Calculated properties

r2SCAN+rVV10 run on wurtzite Al0.67Sc0.33N(0001) thin-film capacitor with its top and bottom Ir(110) electrodes shorted together, 8 cation planes thick, ordered alloy with zigzag chains of the rarer cation, fcc Ir strained to fit the film, abrupt single-domain model, at the interface that the polarization points away from (remark: not checked against measurements) finished: surface density of contacts between the film's N and the electrode's Ir = 9.6 per nm², shortest N(film)–Ir(electrode) distance = 2.01 Å, average length of interfacial contacts between N atoms of the film and Ir atoms of the electrode = 2.09 Å, surface density of contacts between the film's Sc and the electrode's Ir = 10.9 per nm², shortest Sc(film)–Ir(electrode) distance = 2.72 Å, average length of interfacial contacts between Sc atoms of the film and Ir atoms of the electrode = 3.13 Å
r2SCAN+rVV10 run on wurtzite AlN(0001) thin-film capacitor with its top and bottom Ir(001) electrodes shorted together, 8 cation planes thick, fcc Ir strained to fit the film, abrupt single-domain model, at the interface that the polarization points away from (remark: not checked against measurements) finished: surface density of contacts between the film's N and the electrode's Ir = 13.7 per nm², shortest N(film)–Ir(electrode) distance = 2.07 Å, average length of interfacial contacts between N atoms of the film and Ir atoms of the electrode = 2.19 Å, surface density of contacts between the film's Al and the electrode's Ir = 18.9 per nm², shortest Al(film)–Ir(electrode) distance = 2.76 Å, average length of interfacial contacts between Al atoms of the film and Ir atoms of the electrode = 2.96 Å